Calculated properties

At the r²SCAN level, ordered Mg0.75Cd0.25Pt (space group P4/mmm, No. 123) shows a net magnetization of 0.00 μB/atom.
At the r²SCAN level, Li3AgS2 (space group P42/mcm, No. 132) shows a net magnetization of 0.00 μB/atom.
At the r2SCAN+U level, Fe4SiO5(PO4)F (space group Cc) shows a net magnetization of 0.00 μB/atom.
According to GGA-PBE, Cr(SO4)(OH) (space group Cc, No. 9) has a net magnetization of 0.00 μB/atom.
At the HSE level, CrV2SbO8 (space group C2/m, No. 12) shows a net magnetization of 0.42 μB/atom.
At the GGA-PBE level, Mo4CoB3 (space group I4/mcm) shows a net magnetization of 0.00 μB/atom.
At the vdW-DF3-opt2 level, Sr2PbCdCl8 (space group R-3m) shows a net magnetization of 0.00 μB/atom.
At the r²SCAN level, Cu2Ge2O7 (space group C2/m, No. 12) shows a net magnetization of 0.00 μB/atom.